Q: What does HSE06 give for SrIr2Sn2 (space group I4/mmm)?
A: The computed energy gap is 0.00 eV.

Task: estimate the HSE06 result for potassium thallium titanium chloride (KTl2TiCl6) (space group #2).
Answer: computed energy gap 2.56 eV

Task: estimate the r²SCAN result for stannite Cu2CoGeSe4.
Answer: computed energy gap 0.51 eV

Task: estimate the HSE06 result for C12H11N2O8V (space group #11).
Answer: computed energy gap 3.20 eV

Task: estimate the r²SCAN+U result for Cs2BaNpF8 (space group I-4m2).
Answer: computed energy gap 2.64 eV

Q: What does r²SCAN+U+rVV10 give for K2NaMnBr5 (space group Cmc21)?
A: The computed energy gap is 4.09 eV.

Q: What does HSE06 give for rubidium cobalt scandium chloride (RbCo2ScCl8) (space group #12)?
A: The computed energy gap is 4.21 eV.

Task: estimate the r²SCAN+U result for alluaudite Na2Fe3(PO4)3.
Answer: computed energy gap 0.52 eV

Q: What does HSE06 give for RbSCl3 (space group #2)?
A: The computed energy gap is 3.40 eV.

Task: estimate the HSE06 result for NaWSbO6 (space group Imma).
Answer: computed energy gap 4.35 eV

Task: estimate the HSE06 result for AgSbF6 (space group R-3).
Answer: computed energy gap 3.81 eV

Task: estimate the HSE06 result for Sr3LaMn4O12 (space group Pmm2).
Answer: computed energy gap 0.00 eV

Q: What does r²SCAN+rVV10 give for K2HfBr4Cl2 (space group C2/m)?
A: The computed energy gap is 3.61 eV.

Task: estimate the HSE06 result for K4CrNp3S8 (space group R-3m).
Answer: computed energy gap 0.56 eV

Q: What does r²SCAN give for intermetallic Ca3Cu4Sn7 (space group #12)?
A: The computed energy gap is 0.00 eV.

Q: What does HSE06 give for manganese tantalum sulfide (MnTa3S8) (space group #186)?
A: The computed energy gap is 0.00 eV.

Q: What does HSE06 give for Cu3AsTe4 (space group #31)?
A: The computed energy gap is 0.00 eV.

Task: estimate the HSE06 result for KCuPdO2 (space group Imma).
Answer: computed energy gap 2.70 eV

Task: estimate the HSE06 result for cesium potassium mercury chloride (CsK2HgCl5) (space group #71).
Answer: computed energy gap 3.21 eV

Task: estimate the HSE06 result for Ba2BiSbS5 (space group #36).
Answer: computed energy gap 0.65 eV

Task: estimate the HSE06 result for strontium vanadium sulfide (Sr2VS4) (space group #11).
Answer: computed energy gap 1.88 eV

Task: estimate the HSE06 result for Th6BCl15 (space group Im-3m).
Answer: computed energy gap 0.00 eV

Task: estimate the HSE06 result for Cd5TeS4 (space group R3m).
Answer: computed energy gap 0.62 eV
Experimentally, CdS0.8Te0.2 (alloy, wurtzite, P63mc) has an optical gap of 2.0 eV (film, direct allowed transition, optical transmission).

Q: What does r²SCAN give for barium gallium rhodium oxide (Ba5GaRh2O11) (space group #62)?
A: The computed energy gap is 0.15 eV.